DFT results

r2SCAN predicts that an O atom (bonded to 3 Ga; 3.85 Å from the defect) at interstitial H (charge +1; as a hydroxyl; nearest metals Ga at 2.4 Å, Ga at 2.5 Å, Ga at 2.6 Å, Ga at 2.6 Å and Ga at 2.7 Å) in amorphous Ga2O3 (remark: not checked against measurements; a learned potential made the glass; without the cell's charged background, about 0.2 eV higher per unit of positive charge; with the core hole its sign may differ) has an O 1s XPS binding energy shift (initial-state approximation) referenced to the mean of all O sites in the defect-free film of 0.32 eV and an initial-state chemical shift of the O 1s XPS binding energy from the same atom's defect-free value of 0.00 eV.
r2SCAN predicts that an O atom (bonded to 1 In, 1 Ga and 1 Zn; to 2 In, 1 Ga and 1 Zn without the defect; 3.47 Å from the defect) at an O vacancy holding two H (charge 0; as two H on metals; the missing O was bonded to 3 In and 1 Ga; nearest metals Ga at 1.9 Å, In at 2.3 Å, In at 2.4 Å, In at 2.8 Å and In at 3.6 Å) in a-InGaZnO4 at a low density of 5.53 g/cm³ (remark: not checked against measurements; a learned potential made the glass; includes a lasting rearrangement of the glass; with the core hole its sign may differ) has an O 1s XPS binding energy shift (initial-state approximation) referenced to the mean of all O sites in the defect-free film of -0.07 eV and an initial-state chemical shift of the O 1s XPS binding energy from the same atom's defect-free value of -0.40 eV.
r2SCAN gives an O atom (bonded to 2 In and 1 Ga; 3.37 Å from the defect) at an O vacancy holding one H (charge +1; as H on metal; the missing O was bonded to 2 Ga and 1 Zn; nearest metals Ga at 1.8 Å, Zn at 1.9 Å, Ga at 2.6 Å, Ga at 2.7 Å and Ga at 3.7 Å) in amorphous In-Ga-Zn-O (In:Ga:Zn = 2:1:1) (remark: not checked against measurements; a learned potential made the glass; without the cell's charged background, about 0.2 eV higher per unit of positive charge; with the core hole its sign may differ) an O 1s XPS binding energy shift (initial-state approximation) referenced to the mean of all O sites in the defect-free film of 0.07 eV and an initial-state chemical shift of the O 1s XPS binding energy from the same atom's defect-free value of 0.05 eV.
r2SCAN gives an O atom (bonded to 2 Ga and 1 Zn; 3.10 Å from the defect) at an O vacancy holding one H (charge -1; as H on metal; the missing O was bonded to 4 Zn; nearest metals Zn at 1.6 Å, Zn at 1.8 Å, Zn at 1.9 Å, Zn at 2.1 Å and Zn at 2.9 Å) in amorphous gallium zinc oxide with an atomic Ga:Zn ratio of 1:2 (remark: not checked against measurements; a learned potential made the glass; it may ionize in a larger cell; metals trap two of the electrons, and in HSE06 such forms are almost never as stable as charge +1; without the cell's charged background, about 0.2 eV higher per unit of positive charge; with the core hole its sign may differ) an O 1s XPS binding energy shift (initial-state approximation) referenced to the mean of all O sites in the defect-free film of -0.43 eV and an initial-state chemical shift of the O 1s XPS binding energy from the same atom's defect-free value of 0.00 eV.
r2SCAN predicts that an O atom (bonded to 4 In; 3.55 Å from the defect) at interstitial H (charge +1; as a hydroxyl; nearest metals In at 2.6 Å, In at 2.7 Å, In at 2.8 Å, Ga at 2.9 Å and In at 3.5 Å) in amorphous In-Ga oxide (In:Ga = 3:1) (remark: not checked against measurements; a learned potential made the glass; without the cell's charged background, about 0.2 eV higher per unit of positive charge; with the core hole its sign may differ) has an O 1s XPS binding energy shift (initial-state approximation) referenced to the mean of all O sites in the defect-free film of 0.20 eV and an initial-state chemical shift of the O 1s XPS binding energy from the same atom's defect-free value of 0.33 eV.
r2SCAN predicts that an O atom (bonded to 1 In and 3 Zn; 3.92 Å from the defect) at interstitial H (charge +1; as a hydroxyl; nearest metals Zn at 2.4 Å, Zn at 2.6 Å, Zn at 2.6 Å, Zn at 2.6 Å and Zn at 2.7 Å) in amorphous indium zinc oxide with an atomic In:Zn ratio of 1:2 (remark: not checked against measurements; a learned potential made the glass; the structure isn't a minimum in HSE06; without the cell's charged background, about 0.2 eV higher per unit of positive charge; with the core hole its sign may differ) has an O 1s XPS binding energy shift (initial-state approximation) referenced to the mean of all O sites in the defect-free film of 0.13 eV and an initial-state chemical shift of the O 1s XPS binding energy from the same atom's defect-free value of 0.09 eV.
r2SCAN gives an O atom (bonded to 1 Ga and 1 Zn; to 1 In, 1 Ga and 1 Zn without the defect; 2.16 Å from the defect) at an O vacancy (charge +2; the missing O was bonded to 1 In, 2 Ga and 1 Zn; nearest metals In at 2.2 Å, Ga at 2.2 Å, Ga at 2.4 Å, Zn at 3.1 Å and Ga at 3.2 Å) in amorphous In-Ga-Zn oxide (In:Ga:Zn = 4:2:3) (remark: not checked against measurements; a learned potential made the glass; the structure isn't a minimum in HSE06; without the cell's charged background, about 0.2 eV higher per unit of positive charge; with the core hole its sign may differ) an O 1s XPS binding energy shift (initial-state approximation) referenced to the mean of all O sites in the defect-free film of -0.09 eV and an initial-state chemical shift of the O 1s XPS binding energy from the same atom's defect-free value of -0.13 eV.
r2SCAN gives an O atom (bonded to 4 In; 3.11 Å from the defect) at an O vacancy (charge +2; the missing O was bonded to 3 In and 1 Zn; nearest metals In at 2.4 Å, In at 2.5 Å, In at 2.6 Å, Zn at 2.8 Å and In at 3.5 Å) in amorphous In-Ga-Zn-O (In:Ga:Zn = 3:1:2) (remark: not checked against measurements; a learned potential made the glass; without the cell's charged background, about 0.2 eV higher per unit of positive charge; with the core hole its sign may differ) an O 1s XPS binding energy shift (initial-state approximation) referenced to the mean of all O sites in the defect-free film of -0.19 eV and an initial-state chemical shift of the O 1s XPS binding energy from the same atom's defect-free value of 0.06 eV.